Calculated properties

We ran r2SCAN meta-GGA on Li4CaO3 (R-3m, No. 166) and found that its magnetization M is 0.00 μB/atom. We ran HSE06 hybrid DFT on FeAlCr2O6 (R3, No. 146) and found that its magnetization M is 0.00 μB/atom. We ran r2SCAN meta-GGA on Sc2Os (I4/mmm) and found that its magnetization M is 0.00 μB/atom. When LiCdInS3 (Cm) is calculated with HSE06+D3, the calculated band gap is 2.06 eV. When Rb3Mo2O8 (C2/c, No. 15) is calculated with r²SCAN+U, the formation enthalpy is -2.00 eV per atom. When BiSbClF7 (P-1, No. 2) is calculated with HSE06 hybrid DFT, the calculated Eg^dir is 4.96 eV, the calculated electronic band gap Eg with SOC included is 4.53 eV, the volumetric mass density is 4.77 g/cc and the energy above the lowest-energy combination of other phases is 5 meV atom⁻¹. We ran HSE06 hybrid DFT on BeGaSiN3 (Cc) and found that its calculated Eg^dir is 5.80 eV, its calculated electronic band gap Eg with SOC included is 5.80 eV, its volumetric mass density is 4.46 g/cc and its energy above the lowest-energy combination of other phases is 31 meV atom⁻¹. When the Ga2SiS2 (01-14) surface (P-3m1, No. 164) is calculated with r²SCAN+D4 (remark: perhaps lowered by a distortion), the specific surface energy is 0.95 J m⁻². When CuCrO4 (P21/m, No. 11) is calculated with r²SCAN+U+rVV10, the volumetric mass density is 4.24 g/cc and the energy above the lowest-energy combination of other phases is -24 meV atom⁻¹. When Y2Rh2Si (C2/c) is calculated with r2SCAN meta-GGA, the compression modulus is 114 GPa. We ran r²SCAN+rVV10 on the Gd3NTe3 (100) surface (Cmce, No. 64) and found that its specific surface energy is 0.58 J m⁻². We ran r²SCAN, against HSE06's band edges on interstitial H in spinel CdGa2O4 (Fd-3m) and found that its defect formation energy of the +1 hydrogen interstitial at the valence band edge with respect to gaseous H2 is -1.41 eV. We ran G₀W₀@r²SCAN, with the vacuum from r²SCAN on the RbLiO (100) surface (Cmce, No. 64) and found that its G₀W₀ ionisation potential (IP) is 3.11 eV and its depth of the G0W0 quasiparticle conduction band edge below the vacuum level is -1.74 eV. We ran r2SCAN meta-GGA on Ta3VSb12O32 (P1, No. 1) and found that its formation enthalpy is -1.90 eV per atom. We ran r2SCAN meta-GGA on AuGa2Te5 (I4/m, No. 87) and found that its formation enthalpy is -0.16 eV per atom. When orthorhombic ZnSiN2 (Pna21, No. 33) is calculated with r²SCAN+rVV10, the cell volume per atom is 10.2 Å³/atom. We ran r2SCAN meta-GGA on Pd6Hg2Sb (Cmmm, No. 65) and found that its compression modulus is 140 GPa. We ran r²SCAN+rVV10 on the (10-17) surface of KNO3 (R-3c) and found that its specific surface energy is 0.20 J m⁻². When W2Be (I4/mcm) is calculated with r2SCAN meta-GGA, the energy above the lowest-energy combination of other phases is 56 meV atom⁻¹ and the total density of states (TDOS) at EF is 0.31 per eV per atom. We ran r2SCAN meta-GGA on the Sr2Pt8As (010) surface (Amm2, No. 38) (alternative termination) and found that its specific surface energy is 1.37 J m⁻². When Be26PdS27 (F-43m, No. 216) is calculated with r2SCAN meta-GGA, the cell volume per atom is 14.7 Å³/atom. We ran G₀W₀@r²SCAN (with r²SCAN's spin-orbit coupling added) on LiScGeO4 (P4122, No. 91) and found that its calculated spin-orbit-corrected G0W0 minimum direct gap is 5.96 eV and its calculated G₀W₀+SOC gap difference Eg(direct) − Eg(fundamental) is 0.00 eV. When LiCu4In (F-43m) is calculated with r2SCAN meta-GGA, the cell volume per atom is 13.9 Å³/atom. When ordered Sn0.75Ge0.25PO4 (P21, No. 4) is calculated with HSE06 hybrid DFT, the calculated band gap is 4.84 eV. We ran r2SCAN meta-GGA on CsOs2As2 (I4/mmm, No. 139) and found that its magnetization M is 0.00 μB/atom. When ordered Ge0.125Si0.875 (R-3m, No. 166) is calculated with HSE06 hybrid DFT, the cell volume per atom is 20.4 Å³/atom. When Bi2SbSe3 (P-3m1, No. 164) is calculated with HSE06 with spin-orbit coupling, the SOC-induced band gap narrowing (HSE06) is 0.00 eV. We ran DFT-LDA on KCrP (P4/nmm) (compare: mixture) and found that its DFT-LDA atomic volume is 23.01 Å³/atom, its LDA-calculated formation enthalpy ΔHf at 0 K is -0.367 eV per atom and its maximum local magnetic moment (LDA) is 0.00 μB. When H_i in C15 NbCo2 (Fd-3m, No. 227) is calculated with r2SCAN meta-GGA, the H binding energy (one added atom) is -0.15 eV, the volume occupied by a single inserted H atom is 3.2 Å³, the Δμ_tot of the cell upon incorporation of a single H atom is 0.52 μB and the total moment difference M_tot(host) − M_tot(host + one H atom) is -0.52 μB. When the (331) surface of TaPtAl (F-43m) is calculated with r2SCAN meta-GGA (remark: may be polar), the specific surface energy is 2.50 J m⁻². We ran r2SCAN meta-GGA on Ti48SnSi15 (P-6m2) and found that its volumetric mass density is 4.72 g/cc, its energy above the lowest-energy combination of other phases is 61 meV atom⁻¹, its E_coh is 5.11 eV per atom and its total density of states (TDOS) at EF is 0.82 per eV per atom. We ran r2SCAN meta-GGA on the LiGaO2 (100) surface (I41/amd, No. 141) and found that its specific surface energy is 0.84 J m⁻².